Calculated properties

r2SCAN predicts that the (211) surface of BaSrHfSnO6 (F-43m) has a surface energy of 1.56 J/m^2.